Within WC, the Hf3ZrBi2As2(11-20) surface (P3m1, #156) (film 3.9 angstroms in thickness) (remark: doubtful: it includes the strain energy of another functional's geometry) is found to have a surface energy of 1.11 J/m^2. Within PET-OMat-S (machine-learned potential), the (001) surface of Pb2HgS3 (C2/m) (12.0 Å film) is found to have a surface energy of 0.11 J/m^2. the MgHN(110) surface (Ama2, #40) (film 7.0 angstroms in thickness) was studied in WC (remark: doubtful: it includes the strain energy of another functional's geometry), where its surface energy equals 1.05 J/m^2. Within DFT (r2SCAN), the CaRh2Ge2(100) surface (I4/mmm, #139) (film 6.2 angstroms in thickness) is found to have a surface energy of 1.55 J/m^2. Within DFT (PBEsol), the RuNi5(010) surface (Pmmn, #59) (film 11.2 angstroms in thickness) is found to have a surface energy of 2.53 J/m^2. Within BEEF-vdW, the BaPd2Al5(100) surface (Immm, #71) (film 10.4 angstroms in thickness) (remark: doubtful: it includes the strain energy of another functional's geometry) is found to have a surface energy of 1.08 J/m^2. Within DFT (PBEsol), the BaAg2Sn2(100) surface (I4/mmm, #139) (film 4.8 angstroms in thickness) is found to have a surface energy of 0.76 J/m^2. Within DFT (LDA), the Ag4In(0001) surface (R-3m, #166) (film 11.7 angstroms in thickness) (remark: doubtful: it includes the strain energy of another functional's geometry) is found to have a surface energy of 1.23 J/m^2. Within DFT (LDA), the Hf2TaMoSi2(100) surface (Pmn2_1, #31) (film 3.5 angstroms in thickness) (remark: doubtful: it includes the strain energy of another functional's geometry) is found to have a surface energy of 2.78 J/m^2. the RbLiPdF6(11-20) surface (P312, #149) (film 10.5 angstroms in thickness) was studied in PET-MAD-S 1.6 (machine-learned potential), where its surface energy equals 0.92 J/m^2. the Nb2MnSi2(100) surface (P4/mbm, #127) (film 6.3 angstroms in thickness) was studied in DFT (r2SCAN) (remark: not the ground state), where its surface energy equals 2.68 J/m^2. the Cs2PtH4(100) surface (P4_2/mnm, #136) (film 6.1 angstroms in thickness) was studied in DFT (r2SCAN), where its surface energy equals 0.18 J/m^2.